Calculated properties

Task: estimate the PBE result for mercury(II) fluoride (space group #225) (at 3 GPa).
Answer: mean electron mass 0.28 electron masses

Task: estimate the PBE result for TiSi2C3 (space group #119) (+2% biaxial strain in the (001) plane).
Answer: mean electron mass 0.31 electron masses

Q: What does revPBE give for GaBNP (space group #156) (+1.5% biaxial strain in the (0001) plane)?
A: The mean electron mass is 0.24 electron masses.

When unstrained CaO (phase not stated) is measured, the electron mass is 0.5 m_e (700 K, Hall mobility).
Task: estimate the PBEsol result for rock-salt CaO (space group Fm-3m) (+2.4% biaxial strain in the (001) plane).
Answer: mean electron mass 0.56 electron masses

Q: What does r2SCAN give for CdInAlO4 (space group #160)?
A: The mean electron mass is 0.26 electron masses.

Task: estimate the r2SCAN+D3(BJ) result for ordered Ga0.5Al0.5N (space group #156) (+2.4% biaxial strain in the (0001) plane).
Answer: mean electron mass 0.23 electron masses

Experimentally, GaP (F-43m) has an electron mass of 0.35 m_e (zincblende).
Q: What does AM05 give for 3C-gallium(III) phosphide?
A: The mean electron mass is 0.31 electron masses.

Q: What does GLLB-SC give for delafossite silver indium oxide (+1.2% biaxial strain in the (0001) plane)?
A: The mean electron mass is 0.34 electron masses.

Q: What does PBEsol give for ScInN2 (space group P3m1)?
A: The mean electron mass is 0.20 electron masses.

Task: estimate the PBEsol result for FeSi-type osmium monosilicide.
Answer: mean electron mass 1.36 electron masses

Q: What does GLLB-SC give for rock-salt SrS (space group Fm-3m) (+1.5% shear strain between [001] and [110]) (remark: doubtful)?
A: The mean electron mass is 0.44 electron masses.

Task: estimate the vdW-DF-C09 result for boron subphosphide (space group #166) (+2.4% biaxial strain in the (0001) plane, other dimensions held).
Answer: mean electron mass 0.38 electron masses